First-principles data

r2SCAN + spin-orbit coupling run on YCuAs2 in P4/nmm, r2SCAN structure finished: a-axis ρ₀λ figure of merit in the constant-mean-free-path approximation = 14.0 ×10⁻¹⁶ Ω m², c-axis ρ₀λ figure of merit in the constant-mean-free-path approximation = 322 ×10⁻¹⁶ Ω m², ρλ (constant λ, from direction-averaged σ) = 20.6 ×10⁻¹⁶ Ω m²